Simulation summary

[r2SCAN-D4/SMD//B3LYP-D4] the aqueous cleavage of the Si-O bond of SiF3-OSi(OH)3 (a cluster model of SiO2) by water (helped by F⁻), 3 further explicit waters, etchant at 1 mol/L, an alternative to the lowest path found, associative path (remark: this method missed its lab check; the vibrations don't confirm a saddle): ΔG‡(25 °C, largest rise from reactants or any earlier minimum) = 44.3 kJ mol⁻¹
[DLPNO-CCSD(T)/CBS//B3LYP-D4 plus ωB97M-V/SMD solvation] the aqueous cleavage of the Si-N bond of Si(NH2)3-NH2 (a cluster model of silicon nitride) by water, 1 further explicit water, in pure water, an alternative to the lowest path found, associative path (remark: this method missed its lab check; ωB97M-V's Si-N barriers are far below those from measured etch rates): ΔG‡(25 °C, largest rise from reactants or any earlier minimum) = 100.9 kJ mol⁻¹
[ωB97M-V/C-PCM//B3LYP-D4] H3PO4-induced splitting of the Si–N bond in a water-solvated silicon nitride cluster (Si(NH2)2(OH)-NHSiH3), 2 additional explicit H₂O, etchant at 1 mol L⁻¹, alternative pathway (associative) rather than the lowest found (remark: this method missed its lab check; rough, as a constrained structure stands in for a saddle; ωB97M-V's Si-N barriers are far below those from measured etch rates): ΔG‡(25 °C, largest rise from reactants or any earlier minimum) = 68.9 kJ mol⁻¹
[ωB97M-V/SMD//B3LYP-D4] Ge–N bond cleavage in GeF3-NHGe(OH)3 (a cluster model of an oxidized germanium nitride surface) by HCl in aqueous solution, extra explicit H2O: 3, etchant: 1 mol/L, preassociated, mechanism: associative (remark: this method missed its lab check; rough, as its top isn't a saddle): ΔG‡(25 °C, largest rise from reactants or any earlier minimum) = 52.0 kJ mol⁻¹, log10(k_Eyring/s⁻¹) per bond at 25 °C with 1 mol/L pre-associated etchant = 3.7
[PBE0-D3(BJ)/SMD//B3LYP-D4] aqueous cleavage of the Si-O bond of Si(SiH3)3-OH (a cluster model of silicon) by acid hydrolysis with H3O⁺, 1 M etchant, 3 more waters treated explicitly, direct channel with no intermediate adduct, distinct from the lowest-lying path found (remark: this method missed its lab check; probably too high, as the hydronium must stay beside the bond): ΔG‡(25 °C, largest rise from reactants or any earlier minimum) = 82.8 kJ mol⁻¹
[ωB97M-V/SMD//B3LYP-D4] oxidation of Si(OH)2F-CH2SiH3 at its Si-C bond by HO2⁻ ion in water (cluster model of SiC or SiCO), microsolvated by 3 additional H2O, c(etchant) = 1 mol/L, oxidation in multiple steps (remark: this method missed its lab check; probably too high, as this functional overestimates saddles with a long O-O bond): ΔG‡(25 °C, largest rise from reactants or any earlier minimum) = 127.6 kJ mol⁻¹, base-10 logarithm of the per-bond Eyring rate in s⁻¹ at 25 °C and an etchant concentration of 1 mol L⁻¹ = -9.6, Eyring log(k2/M⁻¹ s⁻¹) per bond at 25 °C and infinite dilution = -6.6
[LC-ωPBE-D3(BJ)/SMD//B3LYP-D4] aqueous-phase reaction of F⁻ with Si(SiH3)(OH)2-SiH3 (Si cluster model) that breaks the Si-Si bond, 1 M etchant, 4 more waters treated explicitly, associative channel (remark: this method missed its lab check): ΔG‡(25 °C, largest rise from reactants or any earlier minimum) = 58.8 kJ mol⁻¹, base-10 logarithm of the per-bond Eyring rate in s⁻¹ at 25 °C and an etchant concentration of 1 mol L⁻¹ = 2.5
[r2SCAN-D4/SMD//B3LYP-D4] aqueous reaction Si(OH)3-OH + H3O⁺ (acid hydrolysis of the Si-O bond), 4 additional explicit H₂O, etchant at 1 mol L⁻¹, alternative pathway (associative) rather than the lowest found (remark: this method missed its lab check; probably too high, as the hydronium must stay beside the bond): ΔG‡(25 °C, largest rise from reactants or any earlier minimum) = 67.8 kJ mol⁻¹